First-principles data

We ran r2SCAN+rVV10 on an M-phase (P21/c) HfO2 (001) film with 8 layers of metal ions and vacuum on both sides (nothing adsorbed on either face) (remark: not checked against measurements; the k-mesh can miss a band edge) and found that its two-surface average ionization energy (IE) is 7.39 eV, its electron affinity referenced to the mean vacuum level of the two surfaces is 3.21 eV and its computed energy gap (counting any surface states) is 4.18 eV. When the reaction N (adatom) + P (top layer) → N (top layer) + P (adatom) (an adatom's exchange into the top layer) on clean InP (110) (cell cross-section 1.47 nm² parallel to the surface) is calculated with transition-state theory on HSE06-D3(BJ)//r2SCAN+rVV10 (remark: not checked against measurements; its electronic state is in doubt), the base-10 logarithm of the rate constant (s⁻¹) at 400 °C, with an intermediate as the initial state is -4.5, the base-10 logarithm of the rate constant (s⁻¹) at 550 °C, with an intermediate as the initial state is -1.3 and the base-10 logarithm of the rate constant (s⁻¹) at 700 °C, with an intermediate as the initial state is 0.9. When a W atom (in Cl3W; bonded to 3 Cl, and to 3 Ru of the surface) of reacted WCl5 (split into Cl3W (on Ru) and 2 × Cl (on Ru)) on pristine Ru(0001) (adsorption density 0.99 nm⁻²) is calculated with r2SCAN+rVV10 (remark: other products may be lower), the distance from W to its nearest bonded Cl neighbour is 2.32 Å, the longest W-Cl bond distance is 2.43 Å, the distance from W to the nearest surface Ru atom is 2.24 Å, the max. W-Ru bond length (adsorbate-substrate) is 2.88 Å and the z coordinate relative to the highest non-hydrogen atom of the slab without adsorbate is 2.0 Å. We ran r²SCAN on an O atom (bonded to 1 In, 1 Ga and 1 Zn; to 2 In, 1 Ga and 1 Zn without the defect; 2.59 Å from the defect) at an O vacancy holding one H (charge +1; as H on metal; the missing O was bonded to 2 Ga and 1 Zn; nearest metals Ga at 1.7 Å, Zn at 1.8 Å, Ga at 2.8 Å, Zn at 3.4 Å and Ga at 3.7 Å) in low-density amorphous InGaZnO4 (5.24 g/cm³) (remark: not checked against measurements; a learned potential made the glass; the structure isn't a minimum in HSE06; includes a lasting rearrangement of the glass; without the cell's charged background, about 0.2 eV higher per unit of positive charge; with the core hole its sign may differ) and found that its O 1s XPS binding energy shift (initial-state approximation) referenced to the mean of all O sites in the defect-free film is -0.15 eV and its O 1s binding energy shift in the initial-state approximation, relative to the same atom without the defect is 0.07 eV. We ran r²SCAN on Li on Ta's site at the coherent twin boundary on (112) in Ta (Im-3m, #229) (after a lateral shift from the ideal structure) and found that its lithium Bader net charge at the nearest site to the fault plane is 0.82 e, its nearest-neighbour distance of Li at the site closest to the fault plane is 2.813 Å, its lithium Bader net charge away from the fault (bulk-like site) is 0.82 e, its dNN(Li) far from the fault is 2.843 Å and its defect relaxation volume away from the fault, in the bulk-like region is -3.0 Å³. We ran r2SCAN+rVV10 on the reaction GeH4(g) + H* → GeH3* + H2(g) (exchange with a surface group; the molecule's Ge atom gives one of its own H atoms to the leaving group, and takes the surface's) at a surface Si atom at a step's edge on stepped Si(001)-2x1:H surface, SB steps, no rebonding at the edge (cell cross-section 4.73 nm² parallel to the surface) (remark: not checked against measurements; the saddle covers only part of the step) and found that its activation barrier from the adsorbed state is 2.07 eV, its transition state energy with respect to the isolated reactants is 1.87 eV, its activation energy of the reverse reaction starting from the adsorbed products is 2.04 eV and its overall energy barrier including desorption (largest rise from any state to a later one) is 2.07 eV. We ran RPBE//rev-vdW-DF2 on V3Al (Pm-3n) (remark: has imaginary modes) and found that its E_f is -0.14 eV/atom. When polar orthorhombic (Pca21) HfO2 with Y on 6.25% of the cation sites and compensating vacancies on 1.56% of the O sites ((001) film at +2% biaxial strain, one quasi-random Hf30Y2O63 cell, single domain, axis 1 the long one and 3 along the polarization as counted from fluorite) is calculated with LDA (remark: not checked against measurements), the 33 component of the piezoelectric stress tensor e is -1.92 C m⁻², the 31 component of the piezoelectric stress tensor e is -2.02 C m⁻², the 32 component of the piezoelectric stress tensor e is -1.51 C m⁻², the 15 component of the piezoelectric stress tensor e is -0.39 C m⁻² and the 24 component of the piezoelectric stress tensor e is 0.52 C m⁻². We ran HSE06 on r2SCAN geometries on an O atom (bonded to 3 Ga; 2.45 Å from the defect) at an O vacancy holding two H (charge 0; as two H on metals; the missing O was bonded to 4 Ga; nearest metals Ga at 1.6 Å, Ga at 2.1 Å, Ga at 2.3 Å, Ga at 2.3 Å and Ga at 3.2 Å) in amorphous indium-gallium oxide (1:2 In:Ga) (remark: such values missed their lab check; a learned potential made the glass) and found that its nuclear quadrupole coupling constant C_Q of ¹⁷O is 5.77 MHz. When the gas-phase reaction SnH3Cl → SnH3 + Cl is calculated with CCSD(T)//PBE0-D3(BJ), the bond dissociation enthalpy (BDE) at 298 K is 381.6 kJ mol⁻¹. When a free pair of neutral titanium and vanadium atoms (lowest state found, referenced to the free atoms) is calculated with scalar-relativistic MP2 (remark: not checked against measurements), the pair potential V(r) at r = 0.25 Å is 5979.6 eV, the pair potential V(r) at r = 0.3 Å is 3874.2 eV, the pair potential V(r) at r = 0.35 Å is 2592.8 eV, the pair potential V(r) at r = 0.4 Å is 1802.2 eV, the pair potential V(r) at r = 0.45 Å is 1300.9 eV and the pair potential V(r) at r = 0.5 Å is 968.7 eV. We ran r²SCAN on Chevrel phase CdMo6S8 (r2SCAN-relaxed structure) and found that its ρλ along the a axis at constant λ is 33.6 ×10⁻¹⁶ Ω m², its resistivity–mean free path product for transport along c, constant-λ approximation is 27.5 ×10⁻¹⁶ Ω m² and its resistivity times electron mean free path (same λ for all states, from the directional mean of the conductivity) is 31.3 ×10⁻¹⁶ Ω m². We ran RPBE//rev-vdW-DF2 on an adlayer of SiH on Si-terminated PtSi(011) (axes b < a < c) (1.58 nm² cell) (remark: not checked against measurements) and found that its mean formation energy per adsorbate at 0.6 per nm², against SiH4(g) and H2(g) is 0.08 eV, its mean formation energy per adsorbate at 2.5 per nm², against SiH4(g) and H2(g) is -0.16 eV, its mean formation energy per adsorbate at 5.1 per nm², against SiH4(g) and H2(g) is -0.13 eV, its mean formation energy per adsorbate at 7.6 per nm², against SiH4(g) and H2(g) is -0.11 eV, its mean formation energy per adsorbate at 10.1 per nm², against SiH4(g) and H2(g) is -0.08 eV and its mean formation energy per adsorbate at 11.4 per nm², against SiH4(g) and H2(g) is 0.02 eV. When an O atom (bonded to 4 Zn; 3.92 Å from the defect) at interstitial H (charge -1; as a hydroxyl; nearest metals Zn at 2.2 Å, Zn at 2.3 Å, Zn at 2.4 Å, Zn at 2.6 Å and In at 2.8 Å) in amorphous indium-zinc oxide (1:3 In:Zn) is calculated with HSE06 on r2SCAN geometries (remark: such values missed their lab check; a learned potential made the glass; it may ionize in a larger cell; metals trap two of the electrons, and in HSE06 such forms are almost never as stable as charge +1), the nuclear quadrupole coupling constant C_Q of ¹⁷O is -2.14 MHz. We ran a collision-limit estimate on ωB97M-V//PBE0-D3(BJ) with Lindemann falloff on the gas-phase reaction CH3N(CH3)CH2CHCH2 → CH3N(CH3)CHCHCH2 + H (remark: not checked against measurements) and found that its log10 of the upper-bound first-order rate constant (s⁻¹) at 300 °C under 100 Pa of N2 is -12.5. We ran RPBE//rev-vdW-DF2 on a layer of Ta(ads) on N-terminated ε-TaN(10-11) (1.12 nm² of surface per periodic cell) (remark: not checked against measurements) and found that its mean formation energy per adsorbate at 0.9 per nm², against Ta(s) is 1.72 eV and its mean formation energy per adsorbate at 14.3 per nm², against Ta(s) is 0.51 eV.